DFT results

formula  space group  system  method  remark  result
Al6P5As  C222, no. 21  -  PBEsol  -  hole mass (harmonic mean over directions) 0.321 m_e
InGaAl4N6  Cm  -  PBE  -  hole mass (harmonic mean over directions) 0.748 m_e
Mg5Zn2O7  R-3m  -  optB88-vdW  -  hole mass (harmonic mean over directions) 1.136 m_e
barium strontium hafnium oxide (BaSrHf2O6)  Fm-3m, no. 225  -  PBEsol  doubtful  hole mass (harmonic mean over directions) 1.181 m_e
MoWSSe3  P3m1, no. 156  -1.5% axial strain in the [0001] direction  GLLB-SC  -  hole mass (harmonic mean over directions) 0.850 m_e
half-Heusler TaFeSb  F-43m, no. 216  +0.5% biaxial strain parallel to (001)  WC  -  hole mass (harmonic mean over directions) 0.958 m_e; energy relative to the unstrained cell 0.919 meV/atom; mean in-plane stress, positive in tension 1.913 GPa
tetragonal BiOCl  P4/nmm, no. 129  -  LDA  -  hole mass (harmonic mean over directions) 0.987 m_e
kochkarite (PbBi4Te7)  P-3m1, no. 164  -0.75% biaxial strain parallel to (0001)  PBE+D3(BJ)  -  hole mass (harmonic mean over directions) 0.068 m_e; energy relative to the unstrained cell 0.788 meV/atom; mean in-plane stress, positive in tension -0.486 GPa
BiGe2SbSe5  P3m1, no. 156  -  rev-vdW-DF2  doubtful: the gap is so narrow that the bands may be inverted  hole mass (harmonic mean over directions) 0.135 m_e
Cs2Pb2Cl3Br3  P-4m2, no. 115  -  PBE+D3(BJ)  -  hole mass (harmonic mean over directions) 0.165 m_e
magnesium lead oxide (MgPbO2)  P4mm, no. 99  -  r2SCAN  -  hole mass (harmonic mean over directions) 1.526 m_e
GeSi3O8  C2  -  PBE+D3  -  hole mass (harmonic mean over directions) 2.373 m_e